Simulation summary

3C-SiC (F-43m), Re on C's site, charge +1, 2 unpaired electrons, Re relaxed off the site / r²SCAN / displacement of Re from the lattice site: 0.96 Å